DFT results

Crystal & Symmetry & System & Theory & Result \\
\hline
AlB2-type YB2 & #191 & - & HSE12s & N(E) within ~0.4 eV of E_F 0.249 states/eV per atom \\
TiHfTaGe6 & #3 & - & DFT (PBEsol) & N(E) within ~0.4 eV of E_F 0.321 states/eV per atom; G_Hill 106.5 GPa; VRH Young's modulus 255.4 GPa; highest Γ-point phonon frequency of the simulation cell 277.7 1/cm; mixing enthalpy with respect to C222 TiTa2Ge6 and C222 TiHf2Ge6 -5.210 meV per atom; VRH Poisson's ratio 0.198 \\
ordered Al0.375In0.625 & #38 & - & mBEEF & N(E) within ~0.4 eV of E_F 0.443 states/eV per atom \\
TiNb3S8 & C2/m & - & vdW-DF3-opt2 & N(E) within ~0.4 eV of E_F 0.505 states/eV per atom \\
Mo2Ru3RhSi2 & #107 & - & r2SCAN+SOC & N(E) within ~0.4 eV of E_F 0.452 states/eV per atom \\
HfZr2Rh6Ga3 & Immm & at 5 GPa & DFT (r2SCAN) & N(E) within ~0.4 eV of E_F 0.281 states/eV per atom \\
Sr2Au & #164 & - & DFT (PBEsol) & N(E) within ~0.4 eV of E_F 0.742 states/eV per atom; highest Γ-point phonon frequency of the simulation cell 114.2 1/cm \\
FeIr3 & P4/mmm & - & LDA+SOC & N(E) within ~0.4 eV of E_F 1.149 states/eV per atom; largest atomic spin magnetic moment 1.661 μ_B; magnitude of the largest atomic orbital magnetic moment 0.090 μ_B \\
Mo2IrCu & #69 & - & HISS & N(E) within ~0.4 eV of E_F 0.658 states/eV per atom; highest Γ-point phonon frequency of the simulation cell 249.0 1/cm \\
V6Mo3MnCr2 & #65 & - & AM05 & N(E) within ~0.4 eV of E_F 0.794 states/eV per atom \\
ZrCu2Ni2Ga & #44 & - & DFT (PBEsol) & N(E) within ~0.4 eV of E_F 0.582 states/eV per atom; G_Hill 62.44 GPa; VRH Young's modulus 167.0 GPa; highest Γ-point phonon frequency of the simulation cell 374.8 1/cm; VRH Poisson's ratio 0.337; aggregate compressional wave velocity V_P 5.428 km s⁻¹ \\
Mg2SnPb3As4 & #6 & - & hybrid DFT (HSE06) & N(E) within ~0.4 eV of E_F 0.183 states/eV per atom; mixing enthalpy with respect to R-3m MgSn2As2 and R-3m MgPb2As2 2.562 meV per atom \\